1. La$_{3}$NbS$_{5}$ (space group P2$_{1}$/m): r²SCAN+rVV10 magnetic moment 0.0 μB per atom
2. RbAgF$_{4}$ (space group I4/mcm): r2SCAN magnetic moment 0.0 μB per atom